gas-phase oxidative addition Ru(chd)(CO)2 + HF → RuH(chd)F(CO)2, chd: 1,3-cyclohexadiene by transition-state theory with Eckart tunneling on r²SCAN-D4//ωB97X-D3(BJ) (remark: the same calculation in ωB97M-V missed its lab check on rates; may be far slower at low pressure) => log10 k_HPL at 100 °C (k in cm³/molecule/s) -22.8, log10 k_HPL at 200 °C (k in cm³/molecule/s) -20.8, log10 k_HPL at 300 °C (k in cm³/molecule/s) -19.4, log10 k_HPL at 400 °C (k in cm³/molecule/s) -18.5
Ga2O3 with an amorphous structure, Ga atom (bonded to 4 O; 3.45 Å from the defect) at interstitial H (charge +1; as a hydroxyl; nearest metals Ga at 2.4 Å, Ga at 2.4 Å, Ga at 2.5 Å, Ga at 2.5 Å and Ga at 2.6 Å) by r²SCAN (remark: such values missed their lab check; a learned potential made the glass; the sign means little, as η is near 1) => ⁷¹Ga quadrupole coupling C_Q (eQV_zz/h) 18.7 MHz, electric-field-gradient (EFG) asymmetry η 0.91